Simulation summary

Task: estimate the r²SCAN+rVV10 result for the reaction Si2H6(g) → Si2H5* + H* (dissociative adsorption; Si2H5 goes to the P atom and H to the Ge atom) at the two atoms of one dimer (bare Ge and bare P) on clean Ge(001)-2×1 (2.56 nm² cell).
Answer: length of the new Si-P bond in the product 2.26 Å and length of the new H-Ge bond in the product 1.54 Å